cubic Sc2O3 (Ia-3), Mg on Sc's site next to Mg on Sc's site, charge 0, on the Sc site with 6 O at 2.08 to 2.16 Å and the Sc site with 6 O at 2.12 Å by r2SCAN (remark: such values missed their lab check, which had only other elements) => Sc 2p binding energy shift relative to defect-free bulk in the initial-state approximation (single atom 3.6 Å from the defect centre) -0.06 eV, Sc 2p binding energy shift relative to defect-free bulk in the initial-state approximation (single atom 4.3 Å from the defect centre) -0.04 eV, Sc 2p binding energy shift relative to defect-free bulk in the initial-state approximation (single atom 4.5 Å from the defect centre) -0.02 eV